With TM, we obtain for Cd5HgSTe5 [P3m1] (remark: doubtful: the gap is so narrow that the bands may be inverted) a mh* (harmonic average over directions) of 0.149 m_e.

With r2SCAN, we obtain for Sn2TiO4 [#164] a mh* (harmonic average over directions) of 1.522 m_e.